* La2FeO4 (space group I4/mmm): PBEsol ΔEf -2.78 eV/atom
* MgAs4 (space group P21/c): WC ΔEf -0.20 eV/atom; vs experiment: MgAs4 (P41212): formation enthalpy -126 kJ/mol (298 K)
* Nb2MoSe6 (space group C2/m), sheet, 1 layer: HSE06+D3(BJ) (remark: doubtful: it includes the strain energy of another functional's geometry) ΔEf -0.64 eV/atom
* SrY2F8 (space group C2/m): HSE06 ΔEf -4.28 eV/atom
* Ba2SrAg (space group R3m): PBEsol ΔEf -0.05 eV/atom
* Ba2SrS3 (space group P-3m1): PET-MAD-S 1.6 (machine-learned potential) ΔEf -2.48 eV/atom
* Ba4O3 (space group P-43m): MACE-MPA-0 (machine-learned potential) ΔEf -2.14 eV/atom
* BaCuSi (space group P4/nmm): r²SCAN ΔEf -0.32 eV/atom
* CaGa2As2O7 (space group R32): PBEsol ΔEf -1.89 eV/atom
* ZrTi3Se12 (space group Cm): rev-vdW-DF2 ΔEf -0.91 eV/atom
* AgInGa4Te8 (space group C2): HSE06 (remark: doubtful: it includes the strain energy of another functional's geometry) ΔEf -0.42 eV/atom
* V2FeS4 (space group C2/m): BLYP (remark: doubtful) ΔEf -0.80 eV/atom
* Cs2Ag4BrCl5 (space group Amm2): PBEsol ΔEf -0.97 eV/atom
* Cr3MoB4 (space group Cm): OFR2 (remark: doubtful: it includes the strain energy of another functional's geometry) ΔEf -0.45 eV/atom
* VPt2SSe5 (space group Cm), freestanding sheet, 1 layer: r²SCAN+D3(BJ) ΔEf -0.46 eV/atom
* CoNi2 (space group I41/amd): BEEF-vdW (remark: doubtful: it includes the strain energy of another functional's geometry) ΔEf 0.02 eV/atom
* Ba2MgGa2As4 (space group C2/m): r²SCAN ΔEf -0.89 eV/atom
* LaBrI2 (space group Cmcm): rMS-RPBEl (remark: doubtful: it includes the strain energy of another functional's geometry) ΔEf -1.70 eV/atom
* gadolinium niobate (space group C2/c): r²SCAN ΔEf -3.41 eV/atom
* tristrontium silicate (space group P4/ncc): BLYP (remark: doubtful: it includes the strain energy of another functional's geometry) ΔEf -3.22 eV/atom
* In3GaAl2As2Sb4 (space group P1): PBEsol ΔEf -0.14 eV/atom
* PuB12 (space group Fm-3m): PET-OMat-S (machine-learned potential) ΔEf -0.23 eV/atom
* InTaO3 (space group C2/m): LDA (remark: doubtful: it includes the strain energy of another functional's geometry) ΔEf -2.54 eV/atom
* titanium orthosilicate (space group F-43m): r²SCAN ΔEf -3.09 eV/atom
* LiTlZnSe2 (space group C2/m): MACE-MPA-0 (machine-learned potential) ΔEf -0.76 eV/atom
* Y2ZnSn (space group P21/m): LDA (remark: doubtful: it includes the strain energy of another functional's geometry) ΔEf -0.59 eV/atom
* IrPt2 (space group P-3m1): r²SCAN+SOC ΔEf 0.07 eV/atom
* In3Ga2Sb5 (space group I-4m2): r²SCAN+SOC (remark: doubtful: it includes the strain energy of another functional's geometry) ΔEf -0.22 eV/atom
* Zr3Ti3GaSb2 (space group P-62m): MACE-MPA-0 (machine-learned potential) ΔEf -0.61 eV/atom
* BaMg2PtAu (space group I4mm): PET-MAD-S 1.6 (machine-learned potential) ΔEf -0.77 eV/atom
* LaAg3Zn2 (space group P63/mmc): HSE06 (remark: doubtful: it includes the strain energy of another functional's geometry) ΔEf -0.22 eV/atom
* LaTeO (space group Cmce): SevenNet-0 (machine-learned potential) ΔEf -2.49 eV/atom